Computed values

2H-molybdenum diselenide, Er substituting for Mo (ErMo), Δμ_Er = 0 eV, Δμ_Mo = 0 eV, relative to the elemental phases
functional: r2SCAN+rVV10 with HSE06 band edges
remark: the guest's 4f shell is frozen; not checked against measurements
energy of formation for net charge +1 with the electron chemical potential at the VBM: 0.22 eV
energy of formation for net charge 0 with the electron chemical potential at the VBM: 0.10 eV
energy of formation for net charge -1 with the electron chemical potential at the VBM: 0.44 eV
energy of formation for net charge -2 with the electron chemical potential at the VBM: 1.21 eV
energy of formation for net charge -3 with the electron chemical potential at the VBM: 2.47 eV
formation energy for E_F in the middle of the band gap: -0.26 eV